* Mn14FeCo in P4/mmm, Ti replacing Mn (TiMn) (site 1 of 5), 1 in 28: PBEsol (remark: doubtful) substitutional energy 0.2 eV
* InGa2N2As in Imm2, (1 0 0) slab, 3.4 Å film: r²SCAN VBM depth below vacuum 4.5 eV
* CrTeBr in P-1: optB88-vdW magnetic moment per atom 1.0 μ_B/atom
* In2Ga3P4As in Cm, neutral vacant P site (VP) (next to 2 Ga and 2 In), 30-atom cell: r²SCAN average outward movement of the atoms coordinating the defect site -0.182 Å, maximum atomic displacement in the host lattice 0.527 Å
* Y2Ir4GaGe3 in P-4m2, neutral Y vacancy, 30-atom cell: r²SCAN average outward movement of the atoms coordinating the defect site -0.005 Å, maximum atomic displacement in the host lattice 0.250 Å
* V3Al2C in P4_132: SOGGA11 density of electronic states g(E) within roughly 0.4 eV on either side of the Fermi level 0.546 states/eV per atom
* LiTlCl4 in C2/m, atomically thin sheet, 2 layers: rVV10 VBM depth below vacuum 8.1 eV
* MgZr3Ir2NiAl2 in Amm2: TM density of electronic states g(E) within roughly 0.4 eV on either side of the Fermi level 0.639 states/eV per atom
* TiTa2C2 in C2/c, N replacing C (NC), 1 in 12: BEEF-vdW (remark: doubtful: it includes the strain energy of another functional's geometry) substitutional energy -1.1 eV
* Co2HfSi2 in I4/mmm, Ga substituting for Co, 1 in 10: PBEsol density of electronic states g(E) within roughly 0.4 eV on either side of the Fermi level 0.557 states/eV per atom
* MAX-phase Ti2GaC, (10-10) slab, 10.5 Å film: r²SCAN density of electronic states g(E) within roughly 0.2 eV on either side of the Fermi level 0.599 states/eV per atom
* Ti2AlN in P63/mmc, Nb substituting for Ti, 1 in 16: HSE06 substitutional energy 0.8 eV